DFT results

A Cu-on-Al substitution in ordered Ga0.875Al0.125As (space group F-43m) (ordered alloy, chemical potentials referenced to the elemental phases) was studied in HSE06 hybrid DFT (remark: not checked against measurements), where its formation energy with Fermi level in mid gap equals 2.02 eV, its most stable charge with Fermi level in mid gap equals -2 e, its formation energy with Fermi level at valence band top (charge 0) equals 2.64 eV, its formation energy with Fermi level at valence band top (charge -1) equals 2.82 eV and its formation energy with Fermi level at valence band top (charge -2) equals 3.51 eV.
Within r2SCAN+rVV10 with HSE06 band edges, interstitial Mn in wurtzite CdSe (space group P63mc) (with the pure elements as reservoirs) (remark: a lower state may be missing; not checked against measurements) is found to have a formation energy with Fermi level in mid gap of -0.01 eV and a most stable charge with Fermi level in mid gap of 2 e.
Within HSE06 hybrid DFT, a Sb-on-P substitution in ordered In0.25Al0.75P (space group P-43m) (ordered alloy, chemical potentials referenced to the elemental phases) (remark: not checked against measurements) is found to have a formation energy with Fermi level in mid gap of 1.19 eV, a most stable charge with Fermi level in mid gap of 0.00 e, a formation energy with Fermi level at valence band top (charge +1) of 1.13 eV and a formation energy with Fermi level at valence band top (charge 0) of 1.19 eV.
A Pt-on-Ba substitution in rhombohedral BTO (chemical potentials referenced to the elemental phases) was studied in rev-vdW-DF2 with HSE06 band edges (remark: not checked against measurements), where its formation energy with Fermi level in mid gap equals 8.18 eV and its most stable charge with Fermi level in mid gap equals 0.00 e.
Within HSE06 hybrid DFT, a Pd-on-Ga substitution in ordered Ga0.25Al0.75P (space group P-43m) (ordered alloy, chemical potentials referenced to the elemental phases) (remark: a hybrid suits this metal reservoir poorly; not checked against measurements) is found to have a formation energy with Fermi level in mid gap of 2.21 eV, a most stable charge with Fermi level in mid gap of -1 e, a formation energy with Fermi level at valence band top (charge +1) of 1.94 eV, a formation energy with Fermi level at valence band top (charge 0) of 2.34 eV, a formation energy with Fermi level at valence band top (charge -1) of 3.37 eV and a formation energy with Fermi level at valence band top (charge -2) of 5.20 eV.
A Nb-on-Mg substitution in ordered Mg0.5Zn0.5Se (space group P-4m2) (ordered alloy, chemical potentials referenced to the elemental phases) was studied in HSE06 hybrid DFT (remark: a hybrid suits this metal reservoir poorly; not checked against measurements), where its formation energy with Fermi level in mid gap equals 2.37 eV, its most stable charge with Fermi level in mid gap equals 1 e, its formation energy with Fermi level at valence band top (charge +3) equals -0.05 eV, its formation energy with Fermi level at valence band top (charge +2) equals 0.09 eV, its formation energy with Fermi level at valence band top (charge +1) equals 0.90 eV and its formation energy with Fermi level at valence band top (charge 0) equals 3.43 eV.
A K-on-Zn substitution in ordered Mg0.5Zn0.5O (space group Pmc21) (ordered alloy, chemical potentials referenced to the elemental phases) was studied in HSE06 hybrid DFT (remark: not checked against measurements), where its formation energy with Fermi level in mid gap equals 3.08 eV, its most stable charge with Fermi level in mid gap equals -1 e, its formation energy with Fermi level at valence band top (charge +1) equals 3.65 eV, its formation energy with Fermi level at valence band top (charge 0) equals 4.08 eV and its formation energy with Fermi level at valence band top (charge -1) equals 5.01 eV.
A Si-on-Zn substitution in ordered ZnSe0.25S0.75 (space group P-43m) (ordered alloy, chemical potentials referenced to the elemental phases) was studied in r2SCAN with HSE06 band edges (remark: not checked against measurements), where its formation energy with Fermi level in mid gap equals 2.10 eV and its most stable charge with Fermi level in mid gap equals 2 e.